Calculations on tetragonal Sr$_{2}$TiRuO$_{6}$ in P4/mmm ([100]–[001] shear strain: +1.5%) with DFT-PBE yield a net magnetization of 0.07 μB/atom. Calculations on HfTi2Ni2Si3 in Pm (+3% biaxial strain in the (001) plane) with DFT-PBEsol yield a d$_{max}$ from Si to its first coordination shell of 2.766 angstrom and an ε$_{⊥}$ (normal to the (001) plane) of -4.573 %.